r²SCAN gives the Na–Si(111) interface an interfacial energy per unit area (γ_int) of 0.182 J/m². r²SCAN+rVV10 with HSE06 band edges gives a Pca2_1 ZrO2(110)/Fm-3m PbS(110) junction a valence band offset of ZrO2 with respect to PbS of -2.91 eV and a conduction band offset of ZrO2 with respect to PbS of 2.15 eV. r²SCAN with HSE06 band edges predicts that the TiN–InAs(110) interface (remark: this method failed a lab check: a barrier's change between two contacts on one III–V crystal; this method failed a lab check: a barrier's change between two nitrides or other such compounds on Si or Ge) has an electron barrier height of -0.395 eV and a hole barrier height of 0.645 eV. r²SCAN+rVV10 predicts that Fm-3m SrF2(111) on top of Fd-3m C(110) has an interface dipole barrier of -1.10 eV. r²SCAN+rVV10 gives I4/mmm In(101) on top of R3m GeTe(11-20) a smallest cross-interface atomic separation of 2.74 Å and an interface dipole barrier of -0.634 eV. HSE06+SOC gives In0.875Ga0.125As/In0.75Al0.25As0.5P0.5 on In0.75Al0.25As(001) a conduction band offset of In0.75Al0.25As0.5P0.5 with respect to In0.875Ga0.125As of 0.551 eV, a valence band offset of In0.875Ga0.125As with respect to In0.75Al0.25As0.5P0.5 of 0.305 eV, a calculated energy gap of In0.875Ga0.125As of 0.353 eV and a calculated energy gap of In0.75Al0.25As0.5P0.5 of 1.21 eV. r²SCAN+rVV10 predicts that I4/mcm Ta2Ni(110) on Cmc21 Ge2ON2(110) has a smallest cross-interface atomic separation of 2.09 Å and an interface dipole barrier of -0.749 eV. r²SCAN+rVV10 predicts that R-3 CaMgC2O6(10-14) on top of I-42d CuBSe2(110) has a work of separation per unit area of 0.504 J/m², a smallest cross-interface atomic separation of 1.47 Å and an interface dipole barrier of -0.886 eV.